{"compound": "perovskite LuNdO₃", "method": "r2SCAN", "remark": "without LO-TO splitting", "top zone-centre optical mode [cm^-1]": 632}
{"compound": "BaBi6O4(PO4)4", "space_group": "P-1", "method": "HSE06", "remark": "without LO-TO splitting", "top zone-centre optical mode [cm^-1]": 1069}